First-principles data

Task: estimate the DFT-r2SCAN result for the (110) surface of HfZrRu2 (Fm-3m).
Answer: workfunction 4.26 eV

Task: estimate the DFT-r2SCAN result for the (11-20) surface of WC-type VN (#187).
Answer: workfunction 4.18 eV
As measured, VN (Fm-3m) has a work function of 2.75 eV (thermionic emission).

Task: estimate the DFT-r2SCAN result for the (100) surface of Sr4Ir6O19 (#197).
Answer: workfunction 5.06 eV

Task: estimate the DFT-r2SCAN result for the (110) surface of Sr8Ga7 (P213).
Answer: workfunction 2.39 eV